Compound	Case	Functional	Remark	Result
gaseous Ga(CH3)(NH2)2	-	ωB97X-D3(BJ)	-	dipole moment μ 0.11 D
gaseous TaH2Cp2(OH)	-	ωB97X-D3(BJ)	-	dipole moment μ 2.36 D
gaseous Y(CH3N(CH3)NH)Cl2	-	ωB97X-D3(BJ)	-	dipole moment μ 5.27 D
gaseous doublet Co(SiH3)2Cl2	-	ωB97X-D3(BJ)	a species has a lower, rearranged form; a species is a high-lying doublet, not what would really form	dipole moment μ 1.62 D
gaseous NbH2(NH2NH)Cp2	-	ωB97X-D3(BJ)	-	dipole moment μ 1.25 D
gaseous TaH2(CH3)Cp2	-	ωB97X-D3(BJ)	-	dipole moment μ 2.97 D
gaseous Ti(CH3N(CH3)NH)(CH3)Cl2	-	ωB97X-D3(BJ)	-	dipole moment μ 5.27 D
gaseous CoHBr(CO)3	-	ωB97X-D3(BJ)	-	dipole moment μ 3.83 D
gaseous AlH(CH3)(PH2)	-	ωB97X-D3(BJ)	-	dipole moment μ 1.34 D
gaseous MoH(Si(OSiH3)3)(CO)5	-	ωB97X-D3(BJ)	-	dipole moment μ 0.71 D
gaseous Ni(CH3O)(dmap)	dmap: 1-dimethylamino-2-propoxide	ωB97X-D3(BJ)	-	dipole moment μ 3.08 D
gaseous V(NtBu)I3	name: (tert-butylimido)triiodovanadium	ωB97M-V without VV10//ωB97X-D3(BJ)	-	μ 3.97 D
gaseous In(C9H16NO2)3 (C9H16NO2 has SMILES CCOCCN=C(C)C=C(C)[O-])	from the P21/c crystal, 4 f.u. per primitive cell, hypothetical, assumed isostructural with the Ga analogue	rev-vdW-DF2	-	dipole moment μ 3.16 D; average In-O bond distance 2.178 Å; average In-N bond distance 2.241 Å
gaseous ZrH3F	-	ωB97X-D3(BJ)	-	dipole moment μ 0.60 D
gaseous Ru(GeCl3)2(CO)4	from the crystal with space group P21/c, 2 formula units per primitive cell	rev-vdW-DF2	-	dipole moment μ 0.33 D; average Ru-C bond distance 1.959 Å; average Ru-Ge bond distance 2.522 Å
gaseous Al(C9H15N2)2(Me) (C9H15N2 has SMILES CC(C)(C)NCc1ccc[n-]1)	from the crystal with space group P21/c, 8 formula units per primitive cell	rev-vdW-DF2	-	dipole moment μ 5.10 D; average Al-N bond distance 1.919 Å; average Al-C bond distance 1.961 Å
gaseous IrH(CH2CHCH2)(OH)(CO)2	-	ωB97X-D3(BJ)	-	dipole moment μ 2.25 D
gaseous SiBr(OH)3	-	ωB97X-D3(BJ)	-	dipole moment μ 0.59 D
gaseous Ta(NH2NH)(CO)4	-	ωB97X-D3(BJ)	-	dipole moment μ 6.46 D
gaseous Mo(CH3CH(CH3)O)Cp(CO)2	-	ωB97X-D3(BJ)	-	dipole moment μ 2.92 D
gaseous Pt(C11H21N2)(allyl) (C11H21N2 has SMILES CC(=CC(C)=NC(C)C)[N-]C(C)C)	from the P21/c crystal, 4 f.u. per primitive cell, hypothetical, assumed isostructural with the Pd analogue	rev-vdW-DF2	-	dipole moment μ 0.95 D; average Pt-N bond distance 2.084 Å; average Pt-C bond distance 2.143 Å
gaseous MoH(SiCl3)Cp2	-	ωB97X-D3(BJ)	-	dipole moment μ 6.89 D
gaseous RuO(CH3)3F	-	ωB97X-D3(BJ)	-	dipole moment μ 2.83 D
gaseous Zn(CH3CH(CH3)O)Cl	-	ωB97X-D3(BJ)	-	dipole moment μ 2.04 D
gaseous RhH(C2H4)2(acac)I	acac: acetylacetonate	ωB97X-D3(BJ)	a species has a lower, rearranged form	dipole moment μ 6.00 D
gaseous NbH(CH3O)Cp(CO)3	-	ωB97X-D3(BJ)	-	dipole moment μ 3.17 D
gaseous WH(SH)(CO)5	-	ωB97X-D3(BJ)	-	dipole moment μ 1.80 D
gaseous Ru(C10H18N2P)(C5Me5) (C10H18N2P has SMILES CC(C)(C)c1n[n-]c(C(C)(C)C)p1)	from the crystal with space group C2/c, 4 formula units per primitive cell	rev-vdW-DF2	-	dipole moment μ 3.21 D; average Ru-N bond distance 2.163 Å; average Ru-P bond distance 2.440 Å; average Ru-C bond distance 2.201 Å
gaseous GeF(hmds)	name: (bis(trimethylsilyl)amido)fluorogermanium	ωB97M-V without VV10//ωB97X-D3(BJ)	-	μ 2.32 D
gaseous Pt(MeCp)(CH3)2Br	-	ωB97X-D3(BJ)	-	dipole moment μ 5.14 D
gaseous Pb(C14H23)2 (C14H23 has SMILES CC(C)c1cc(C(C)C)c(C(C)C)[cH-]1)	from the P-1 structure with 1 formula unit per primitive unit cell	rev-vdW-DF2	-	dipole moment μ 0.10 D; smallest harmonic vibrational wavenumber ν̃_min 11 cm-1; average Pb-C bond distance 2.782 Å
gaseous SiH2BrN(CH3)2	-	ωB97X-D3(BJ)	-	dipole moment μ 2.33 D